Within HSE06, H₂O₄RhTl (P2₁, monoclinic) is found to have a computed E_g^dir of 1.87 eV.
NiPdSi (Pnma, orthorhombic) was studied in r²SCAN, where its compression modulus equals 203 GPa.
Al₃Ge₂O₁₄SbSr₃ (P321, trigonal) was studied in r²SCAN, where its hole polaron level above the VBM equals 2.18 eV and its self-trapping energy E_ST of a hole equals 0.85 eV.
A (011̄8)-oriented surface of Bi₂CuSb₂ (R3̄m, rhombohedral) was studied in r2SCAN+D4, where its surface energy equals 0.40 J/m^2.
Within r²SCAN, NiSc₄Si₈ (Pmm2, orthorhombic) is found to have an atomic volume of 16.2 A^3/atom.
Within r²SCAN, CuSb₃Zr₂ (P4̄m2, tetragonal) is found to have a density of 7.63 g/cm^3, a signed distance to the hull of all other phases (positive above) of 65 meV atom⁻¹, a cohesive energy per atom of 4.35 eV/atom and a N(E_F) of 0.45 per eV per atom.
A (110)-oriented surface of FePd₁₃ (C2/m, monoclinic) was studied in r²SCAN, where its surface energy equals 1.52 J/m^2.
Within r2SCAN+rVV10, La (P4₁32, cubic) is found to have a density of 6.35 g/cm^3, a signed distance to the hull of all other phases (positive above) of 93 meV atom⁻¹, a cohesive energy per atom of 4.15 eV/atom and a N(E_F) of 1.10 per eV per atom. As measured, La (P63/mmc) has a cohesive energy of 103 kcal/mol. As measured, La (hcp, P63/mmc) has a density of 6.174 g/cm³.
Within HSE06 with spin-orbit coupling, Rb3TlSn4O6 (R3) is found to have a difference between the direct and fundamental band gaps (HSE06+SOC) of 0.25 eV and a HSE06 band gap reduction due to spin-orbit coupling of 0.19 eV.
Be₂GaN₄P (Pmn2₁, orthorhombic) was studied in a search for surface states (r2SCAN), where its computed energy range of the band gap covered by surface states equals 0.34 eV, its computed in-gap extent of occupied surface states above the bulk VBM equals 0.17 eV and its computed in-gap extent of unoccupied surface states below the bulk CBM equals 0.17 eV.
Within HSE06, B₆O₁₂Te (R3̄, rhombohedral) is found to have a computed band gap of 6.11 eV.
Ag₂BaSe₄Si (I4̄2m, tetragonal) was studied in r2SCAN+rVV10, where its atomic volume equals 25.7 A^3/atom.